First-principles data

| Crystal | Space group | System | Method | Remark | Result |
|---|---|---|---|---|---|
| Ti₃Ni₄Ge₄ | Immm | pressurized to 3 GPa | SCAN+rVV10 | doubtful: the average over energy may be far from the value at the Fermi level itself, and can even change the other way | D(E) averaged from about 0.4 eV below to about 0.4 eV above EF 0.535 states/eV per atom |
| ZrSn3S7Te | P3m1 | - | rSCAN | - | D(E) averaged from about 0.4 eV below to about 0.4 eV above EF 0.168 states/eV per atom |
| gamma-Au₉In₄ | - | biaxial ε∥ = +1.5%, (001) plane | BEEF-vdW | - | D(E) averaged from about 0.4 eV below to about 0.4 eV above EF 0.282 states/eV per atom; strain energy Es 2.880 meV atom⁻¹; mean in-plane stress (negative in compression) 1.302 GPa |
| Ti₄NbW₃Cu₄ | Fmm2 | - | HSE12s | - | D(E) averaged from about 0.4 eV below to about 0.4 eV above EF 0.535 states/eV per atom |